First-principles data

| Formula | Symmetry | Method | Absorption cross section per particle volume (C_abs/V) for a small sphere immersed in water, 400 to 700 nm [μm²/μm³] | Absorption cross section per particle volume (C_abs/V) for a small sphere immersed in water, 700 to 1350 nm [μm²/μm³] |
|---|---|---|---|---|
| tetragonal SmOs2Si2 | I4/mmm, no. 139 | DFT (r2SCAN) | 18 | 8.9 |
| monoclinic Ba3PtAu | C2/m, no. 12 | DFT (r2SCAN) | 26 | 11 |
| monoclinic Ti5TaC3 | C2/m, no. 12 | DFT (r2SCAN) | 14 | 6.7 |
| trigonal Sr2YbS3 | P-3m1, no. 164 | r²SCAN+rVV10 | 3.1 | 4.3 |
| hexagonal Ba2PdAuSb2 | P-6m2, no. 187 | r²SCAN+rVV10 | 19 | 7.7 |
| Sc6C2Bi3 | I4/mmm | DFT (r2SCAN) | 9.9 | 5.4 |
| tetragonal ScZrSb2 | I41/amd, no. 141 | r²SCAN+rVV10 | 12 | 8.2 |
| Pt3AuB | C2/m | DFT (r2SCAN) | 21 | 4.2 |
| tetragonal Sc3TaRu4 | I4/mmm, no. 139 | DFT (r2SCAN) | 11 | 7.3 |
| ScMg14Zr | P4/mmm | DFT (r2SCAN) | 13 | 3.1 |
| orthorhombic Sc8Ru2Al | Imm2, no. 44 | DFT (r2SCAN) | 14 | 5.2 |
| tetragonal Ni4RhPt | P4/mmm, no. 123 | DFT (r2SCAN) | 12 | 2.8 |
| Ti4PdCu | P4/mmm | DFT (r2SCAN) | 15 | 3.9 |
| tetragonal YbPd2Si2 | I4/mmm, no. 139 | DFT (r2SCAN) | 30 | 5.2 |
| Ti6InSb2 | P-62m | DFT (r2SCAN) | 17 | 4.4 |
| hexagonal Nb2Fe3Ir | P63/mmc, no. 194 | DFT (r2SCAN) | 11 | 3.6 |
| tetragonal MnNi6In | P4/mmm, no. 123 | DFT (r2SCAN) | 15 | 4.6 |
| tetragonal NiRh3Ga2 | P4/mmm, no. 123 | DFT (r2SCAN) | 13 | 4.1 |
| Rh3Ir2 | P21/m | DFT (r2SCAN) | 6.3 | 1.6 |
| BaAuZn2Al | I4mm | DFT (r2SCAN) | 23 | 3.6 |
| tetragonal Y3IrS2 | I4/mmm, no. 139 | DFT (r2SCAN) | 13 | 17 |
| tetragonal MgZr3Ru2 | P4/mmm, no. 123 | DFT (r2SCAN) | 14 | 3.2 |
| tetragonal ScNi2B2 | I4/mmm, no. 139 | DFT (r2SCAN) | 21 | 3.7 |
| ScW2Mo8 | C2/m | DFT (r2SCAN) | 9.8 | 3.5 |
| cubic ScCo4Al | F-43m, no. 216 | DFT (r2SCAN) | 15 | 4.7 |
| orthorhombic TiPd3Cu | Cmcm, no. 63 | DFT (r2SCAN) | 9.1 | 3.5 |
| tetragonal LaPt2Ge2 | P4/nmm, no. 129 | DFT (r2SCAN) | 21 | 6.7 |
| tetragonal FePd (iron palladium) | P4/nmm, no. 129 | DFT (r2SCAN) | 16 | 4.7 |
| SrIr4P3 | P4/mmm | DFT (r2SCAN) | 14 | 6.8 |
| tetragonal ZnGaAl2 | P4/mmm, no. 123 | DFT (r2SCAN) | 2.8 | 1.2 |
| orthorhombic FeNi2Zn | Pmmm, no. 47 | DFT (r2SCAN) | 15 | 5.6 |
| TiVWMo3 | P21/m | DFT (r2SCAN) | 10 | 3.7 |